DFT results

| Crystal | Functional | Remark | Activation barrier relative to the adsorbed reactant [eV] | TS energy vs. gas-phase reactant [eV] |
|---|---|---|---|---|
| the reaction CHCOH* → CCOH* + H* on Ru(0001) | rev-vdW-DF2 | this method missed its lab check | 0.74 | -2.92 |
| loss of one H atom from adsorbed SiH₂I₂ to the Mo(111) surface, leaving SiHI₂* and H* | r2SCAN+rVV10//rev-vdW-DF2 | the same calculation in rev-vdW-DF2 missed its lab check; the path may rise further; it probably has a faster way to split; only an estimate, as no saddle converged | 0.55 | -0.82 |